Calculated properties

r2SCAN predicts that W at the Cu Σ11 (113) symmetric tilt GB with [11̄0] tilt axis (fcc) (most stable site, one solute atom per 0.85 nm²) has a d_min(W-Cu) at the W solute of 2.56 Å, a Bader charge of the tungsten solute of 0.59 e, a Hirshfeld magnetic moment of the W solute of 0.00 μ_B and a Voronoi volume of the W solute of 12.7 Å³.